- trigonal Sn3SSe5 (space group P3m1): PBE+D3(BJ) average volume per atom 25 A^3/atom
- Al4Te2SeS (space group P3m1): PBE+D3 average volume per atom 27 A^3/atom
- rhombohedral VBiCs4Cl12 (space group R-3m): MACE-MPA-0 (machine-learned potential) (remark: without LO-TO splitting) top zone-centre optical mode 334 1/cm
- Sr2TiMnO6 (space group P4/mmm): MACE-MPA-0 (machine-learned potential) average volume per atom 12 A^3/atom